Simulation summary

GaNaSiO4 in I-4, tetragonal
functional: PET-OMAD-S (machine-learned potential)
lowest ω_opt(Γ) (< 0 if imaginary): 123.5 1/cm

wurtzite magnesium selenide
functional: r2SCAN meta-GGA
volume: 26 A^3/atom

Zn2Pd4Mg3 in P-3m1, trigonal
functional: DFT (PBEsol)
volume: 15 A^3/atom

WVTi in P4/nmm, tetragonal
functional: DFT (PBEsol)
ρ0λ within the basal plane: 4.711 10⁻¹⁶ Ω m²
bulk resistivity × MFP, c direction: 11.79 10⁻¹⁶ Ω m²
Poisson's ratio νH in the Hill approximation: 0.391
longitudinal wave speed cL in a polycrystal: 4.763 km s⁻¹
transverse acoustic velocity vT in polycrystalline form: 2.017 km s⁻¹
ΘD (elastic): 275.7 K